formula & case & theory & result \\
\hline
Si$_3$N$_4$ (silicon nitride) & N knock-on, β-Si3N4 structure, on a threefold axis, bonded to 3 Si, 182-atom cell at 0 K, kicked about 3° off [10-10], 6° from pointing at a bonded neighbour, on a line that passes 0.2 Å from the Si atom 1.7 Å ahead, one trajectory after a recoil of 46.9 eV & r2SCAN molecular dynamics & number of N lattice sites left unoccupied 1; number of Si lattice sites left unoccupied 0.00; number of surviving interstitials, off-site atoms and antisites 3; N$_{repl}$ (same-species replacements) 0.00; final PKA displacement 2.0 Å \\
Si$_2$N$_2$O (disilicon dinitride oxide) & N knock-on, sinoite structure, axes c < b < a, bonded to 3 Si, 200-atom cell at 0 K, kicked about 3° off [100], 59° from pointing at a bonded neighbour, on a line that passes 1.1 Å from the O atom 2.5 Å ahead, one trajectory after a recoil of 18.8 eV & r2SCAN molecular dynamics & number of N lattice sites left unoccupied 1; number of O lattice sites left unoccupied 0.00; number of Si lattice sites left unoccupied 0.00; number of surviving interstitials, off-site atoms and antisites 2; N$_{repl}$ (same-species replacements) 0.00; final PKA displacement 4.7 Å \\